Computed values

HSE06 hybrid DFT predicts that LiRhGeO₄ (Imma) has a calculated direct band gap of 3.81 eV.